DFT results

HSE06 run on Sr2Si5N8 (space group Pmn21) finished: HSE06 minimum same-k energy spacing from the lowest conduction band to the next near the conduction band minimum (up to 5 eV) = 0.03 eV
HSE06 run on Aurivillius-phase SrBi2Ta2O9 (space group Cmc21) finished: HSE06 minimum same-k energy spacing from the lowest conduction band to the next near the conduction band minimum (up to 5 eV) = 0.03 eV
HSE06 run on YAlN2 (space group Pna2_1, no. 33) finished: HSE06 minimum same-k energy spacing from the lowest conduction band to the next near the conduction band minimum (up to 5 eV) = 0.54 eV
HSE06 run on calcium monoaluminate (space group P2_1/m, no. 11) finished: HSE06 minimum same-k energy spacing from the lowest conduction band to the next near the conduction band minimum (up to 5 eV) = 0.34 eV
HSE06 run on InAsO3 (space group R3m, no. 160) finished: HSE06 minimum same-k energy spacing from the lowest conduction band to the next near the conduction band minimum (up to 5 eV) = 2.34 eV
HSE06 run on In2TeSe2 (space group I41md), carriers: electrons finished: HSE06 minimum same-k energy spacing from the lowest conduction band to the next near the conduction band minimum (up to 5 eV) = 0.49 eV
HSE06 run on ZnTa2O6 (space group Imm2) finished: HSE06 minimum same-k energy spacing from the lowest conduction band to the next near the conduction band minimum (up to 5 eV) = 0.27 eV
HSE06 run on ZnGa2GeN4 (space group Pmn2_1, no. 31) finished: HSE06 minimum same-k energy spacing from the lowest conduction band to the next near the conduction band minimum (up to 5 eV) = 2.44 eV
HSE06 run on wulfenite (PbMoO4) (space group I41/a) finished: HSE06 minimum same-k energy spacing from the lowest conduction band to the next near the conduction band minimum (up to 5 eV) = 0.48 eV
HSE06 run on pyrochlore lanthanum stannate finished: HSE06 minimum same-k energy spacing from the lowest conduction band to the next near the conduction band minimum (up to 5 eV) = 1.83 eV
HSE06 run on PbZrO4 (space group I41/a) finished: HSE06 minimum same-k energy spacing from the lowest conduction band to the next near the conduction band minimum (up to 5 eV) = 1.41 eV
HSE06 run on BiMg2O4 (space group P222_1, no. 17), carriers: electrons finished: HSE06 minimum same-k energy spacing from the lowest conduction band to the next near the conduction band minimum (up to 5 eV) = 0.22 eV
HSE06 run on hexagonal barium titanium oxide finished: HSE06 minimum same-k energy spacing from the lowest conduction band to the next near the conduction band minimum (up to 5 eV) = 0.19 eV
HSE06 run on mullite-type Bi2Ga4O9 finished: HSE06 minimum same-k energy spacing from the lowest conduction band to the next near the conduction band minimum (up to 5 eV) = 0.47 eV
HSE06 run on Ba4Nb2WO12 (space group R3m, no. 160) finished: HSE06 minimum same-k energy spacing from the lowest conduction band to the next near the conduction band minimum (up to 5 eV) = 0.12 eV
HSE06 run on MgSnN2 (space group Pna21) finished: HSE06 minimum same-k energy spacing from the lowest conduction band to the next near the conduction band minimum (up to 5 eV) = 2.57 eV
HSE06 run on BaMg3GeN4 (space group P-1, no. 2), carriers: electrons finished: HSE06 minimum same-k energy spacing from the lowest conduction band to the next near the conduction band minimum (up to 5 eV) = 0.16 eV
HSE06 run on β-tantalum oxide nitride finished: HSE06 minimum same-k energy spacing from the lowest conduction band to the next near the conduction band minimum (up to 5 eV) = 0.48 eV
HSE06 run on 6H-Ba4Ta2O9 (space group P6_3/m, no. 176) finished: HSE06 minimum same-k energy spacing from the lowest conduction band to the next near the conduction band minimum (up to 5 eV) = 0.12 eV
HSE06 run on thortveitite-type scandium digermanate finished: HSE06 minimum same-k energy spacing from the lowest conduction band to the next near the conduction band minimum (up to 5 eV) = 0.54 eV
HSE06 run on BiInO3 (space group Pna21) finished: HSE06 minimum same-k energy spacing from the lowest conduction band to the next near the conduction band minimum (up to 5 eV) = 0.00 eV
HSE06 run on scheelite-type PbWO4 (space group I41/a) finished: HSE06 minimum same-k energy spacing from the lowest conduction band to the next near the conduction band minimum (up to 5 eV) = 0.35 eV
HSE06 run on MgHfN2 (space group I4_1/amd, no. 141) finished: HSE06 minimum same-k energy spacing from the lowest conduction band to the next near the conduction band minimum (up to 5 eV) = 2.28 eV
HSE06 run on double perovskite barium magnesium tungstate finished: HSE06 minimum same-k energy spacing from the lowest conduction band to the next near the conduction band minimum (up to 5 eV) = 0.67 eV